Calculated properties

Crystal	Symmetry	System	Functional	Remark	Result
bct In	-	aluminum on a lattice site, 1 of 27 replaced	PBE	-	DOS near EF (about ±0.4 eV) 0.416 states/eV per atom
ZrHfN2(100) slab	Pmmn	6.3-Å-thick slab	PBE	doubtful: it includes the strain energy of another functional's geometry	specific surface energy 2.52 J m-2
InBeN	Cmce	(001) surface, 10.1 Å film	r2SCAN	-	WF 4.38 eV
K2ZnCdO3	P21	-	HSE06	-	calculated bandgap 2.48 eV
AlGaInP3(11-20) slab	P3m1	7.9-Å-thick slab	HSE06@PBE	-	calculated lowest direct bandgap 2.294 eV
HfSeTe	P3m1	two-dimensional (2D) nanosheet, 2-layer stack	LDA	-	WF 5.10 eV
In2AsP	P-4m2	-	PBE+D3(BJ)	doubtful: so small a gap may close between the k-points	calculated bandgap 0.03 eV
RuTeSe	Pmn21	-	PBEsol	-	ΔHf -0.38 eV per atom